## amorphous ZrO2 covered by La
r2SCAN results
remark: a learned potential made the glass
work function of the parted electrode: 2.82 eV

## amorphous ZrO2 covered by Zr3Y
r2SCAN results
remark: a learned potential made the glass
work function of the parted electrode: 3.12 eV
unrelaxed work of separation: 4.22 J/m²

## Zr3Ti on amorphous Al2O3
r2SCAN results
remark: a learned potential made the glass
work function of the parted electrode: 3.41 eV
unrelaxed work of separation: 3.98 J/m²

## Pb3Ti on amorphous ZrO2
r2SCAN results
remark: a learned potential made the glass
work function of the parted electrode: 3.71 eV
unrelaxed work of separation: 1.01 J/m²

## amorphous ZrO2 covered by Pb
r2SCAN results
remark: a learned potential made the glass
work function of the parted electrode: 3.85 eV
unrelaxed work of separation: 0.194 J/m²

## BaCd on amorphous HfO2
r2SCAN results
remark: a learned potential made the glass
work function of the parted electrode: 2.31 eV
unrelaxed work of separation: 2.09 J/m²

## amorphous ZrO2 covered by HfTl
r2SCAN results
remark: a learned potential made the glass
work function of the parted electrode: 3.62 eV
unrelaxed work of separation: 2.13 J/m²

## amorphous ZrO2 covered by W3Rh
r2SCAN results
remark: a learned potential made the glass
work function of the parted electrode: 4.39 eV
unrelaxed work of separation: 3.05 J/m²

## amorphous HfO2 covered by AlLa
r2SCAN results
remark: a learned potential made the glass
work function of the parted electrode: 2.65 eV
unrelaxed work of separation: 2.73 J/m²

## amorphous Al2O3 covered by Zr3Hf
r2SCAN results
remark: a learned potential made the glass
work function of the parted electrode: 3.40 eV
unrelaxed work of separation: 3.56 J/m²

## amorphous HfO2 covered by Co3Al
r2SCAN results
remark: a learned potential made the glass
work function of the parted electrode: 4.21 eV
unrelaxed work of separation: 2.32 J/m²

## amorphous Al2O3 covered by Ru3Hf
r2SCAN results
remark: a learned potential made the glass
work function of the parted electrode: 4.00 eV
unrelaxed work of separation: 2.41 J/m²

## amorphous Al2O3 covered by La3Al
r2SCAN results
remark: a learned potential made the glass
work function of the parted electrode: 2.69 eV

## AlW on amorphous HfSiO4
r2SCAN results
remark: a learned potential made the glass
work function of the parted electrode: 4.24 eV
unrelaxed work of separation: 1.16 J/m²

## amorphous Al2O3 covered by Mn3Ba
r2SCAN results
remark: a learned potential made the glass
work function of the parted electrode: 2.27 eV
unrelaxed work of separation: 1.74 J/m²

## amorphous HfO2 covered by Mo3La
r2SCAN results
remark: a learned potential made the glass
work function of the parted electrode: 2.85 eV
unrelaxed work of separation: 2.82 J/m²

## amorphous HfO2 covered by Bi3Pt
r2SCAN results
remark: a learned potential made the glass
work function of the parted electrode: 4.02 eV
unrelaxed work of separation: 0.222 J/m²

## amorphous ZrO2 covered by Al3Cd
r2SCAN results
remark: a learned potential made the glass
work function of the parted electrode: 4.13 eV
unrelaxed work of separation: 1.88 J/m²

## amorphous ZrO2 covered by Ir3Ru
r2SCAN results
remark: a learned potential made the glass
work function of the parted electrode: 4.95 eV
unrelaxed work of separation: 2.13 J/m²

## amorphous Al2O3 covered by HfTi
r2SCAN results
remark: a learned potential made the glass
work function of the parted electrode: 3.53 eV
unrelaxed work of separation: 4.09 J/m²

## amorphous ZrO2 covered by LaW
r2SCAN results
remark: a learned potential made the glass
work function of the parted electrode: 2.71 eV
unrelaxed work of separation: 3.39 J/m²

## amorphous HfO2 covered by NiRu
r2SCAN results
remark: a learned potential made the glass
work function of the parted electrode: 4.43 eV
unrelaxed work of separation: 1.91 J/m²

## amorphous HfO2 covered by IrSc
r2SCAN results
remark: a learned potential made the glass
work function of the parted electrode: 3.10 eV
unrelaxed work of separation: 3.71 J/m²

## MgSr on amorphous Al2O3
r2SCAN results
remark: a learned potential made the glass
work function of the parted electrode: 2.63 eV